* C (Fd-3m), interstitial H, neutral, 1 unpaired electron: r2SCAN interatomic separation r(H-C) for the 2 C atoms closest to H 1.13 Å, H–C bond-stretching stiffness for each of the 2 C atoms closest to H 3.4 eV/Å², interatomic distance r(H–C) to the 3rd through 8th closest C atoms 2.00 Å, k$_{stretch}$(H–C) for the 3rd–8th nearest C 4.1 eV/Å²